DFT results

r²SCAN ΔSCF gives a nearest-neighbor F_i–Sc_Si pair in 4H-carborundum (4H polytype, charge 0, on the C site with 4 Si at 1.89 Å and the Si site with 4 C at 1.88 to 1.89 Å, atom: F with 1 C at 1.43 Å and 1 Sc at 1.87 Å, part of the defect) (remark: such values missed their lab check, which had only other elements) a F 1s core-level binding energy shift relative to substitutional F on the C site in charge state +1 of -0.62 eV, an initial-state F 1s binding-energy shift with respect to the F_C defect with charge +1 of -0.60 eV and a final-state relaxation contribution to the F 1s BE shift (reference: F on the C sublattice at charge +1) of -0.02 eV.

ωB97X-D3(BJ) predicts that the gas-phase protolysis MoH2Cp2 + CH3CH2OH → MoH(CH3CH2O)Cp2 + H2 has a newly formed Mo–O bond distance in product 1 of 2.03 angstrom, a MBO(Mo–O) for the new bond in the first product of 0.75, a q_Hirshfeld(Mo) in product 1 of 0.49 e, a H–H bond distance (new bond, second product) of 0.76 angstrom and a Mayer bond order of the newly formed hydrogen–hydrogen bond in the second product of 1.00.